Calculated properties

When Ti4CrFe3 [P4/mmm] is calculated with PBEsol, the density is 6.716 g/cm³, the mean distance to the nearest neighbour is 2.538 Å, the lattice constant a is 2.931 Å, the lattice constant c is 11.83 Å and the mean distance from the Fe site to its 8 nearest neighbours is 2.538 Å.
When Fe3Sn [Pm-3n] is calculated with r²SCAN, the energy of formation is 0.09 eV/atom.
We ran LDA on Sr3PtIn3Sn2 [P-62m] (-1% uniaxial strain along [0001]) and found that its density of states within about 0.2 eV of the Fermi level is 0.405 states/eV per atom.
When tetragonal LuPO4 [I4_1/amd] (on the lattice of LuSbO4) is calculated with r²SCAN, the median energy of the optical transitions is 10.45 eV.
We ran r²SCAN on tetragonal CoAg2Cu2 [I4/mmm] and found that its net moment is 0.36 μB/atom.
When orthorhombic VGe2 [Fddd] is calculated with PBEsol, the density is 7.569 g/cm³, the mean distance to the nearest neighbour is 2.555 Å, the lattice constant a is 4.785 Å, the lattice constant b is 8.375 Å, the lattice constant c is 8.592 Å and the mean distance from the V site to its 10 nearest neighbours is 2.689 Å.
We ran HSE06 on cubic Rb2ReCl6 [Fm-3m] and found that its calculated band gap is 2.91 eV.
When SnSi2O6 [C222] (+1.2% biaxial strain in the (001) plane) is calculated with PBEsol, the energy relative to the unstrained cell is 1.158 meV/atom and the mean in-plane stress, positive in tension is 1.080 GPa.